Computed values

- NH₂-functionalized (101) face of α-cristobalite SiO₂ (4.9 groups/nm²), band of the symmetric N-H stretch of NH2 bonded to Si (2 modes per cell) at the reacting site after the step N-H* + HfCl4 → N-HfCl3* + HCl, cell area 1.6 nm²: HSE06-D3(BJ) (remark: one of several forms of this termination; the product may have lower forms) mean length of the stretching bonds 1.012 Å